crystal; case; functional; remark; +1/-1 trap level above the valence band edge of 4H-SiC [eV]
regular C-C bond plus Cl near the SiO2-on-4H-SiC interface, polar faces, model 4; 1.1 Å into the 4H-SiC from interface 1, the Si face, (0001), of 4H-SiC against SiO2; r2SCAN; "one site in one model; the passivant doesn't stay bonded at the defect; the defect moves or rebonds away from this site; its depth differs with its charge; the same calculation in HSE06 missed its lab check"; 0.92